We ran r²SCAN on r²SCAN+rVV10 geometries on reacted H2 (split into H (on Ga) and H (on O)) on clean (010) surface of β-Ga2O3 (θ = 0.73 nm⁻²) (remark: the surface is metastable, as it has a lower form; other products may be lower) and found that its change in vacuum level on adsorption (after minus before) is -0.04 eV.
When Ba interstitial in a-La2O3 (EF at midgap) is calculated with DD-PBE0 on r²SCAN geometries (remark: not checked against measurements; a learned potential made the glass), the most stable charge state is 2 e.
When NH2 adsorbed on fluorinated MgO(111), with 13.1 bridging F per nm² (coverage 1.09 per nm², intact) is calculated with r²SCAN+rVV10, the shortest adsorbate-surface N(ads)···Mg(surf) contact (non-bonded) is 3.43 Å and the largest change in N–H bond distance upon adsorption is 0.000 Å.
When Cl:CdSe in the wurtzite (P6₃mc) structure at [Cl] = 4.9×10²⁰ cm⁻³, i.e. 2.78% of the Se sites (regular array of uncharged dopant atoms, r2SCAN+rVV10-optimized cell of the undoped host, spin-orbit effects omitted) is calculated with LAK on r²SCAN geometries (remark: not checked against measurements), the EF relative to the CB edge (undoped host, equal number of excess electrons, jellium countercharge) is 1.017 eV.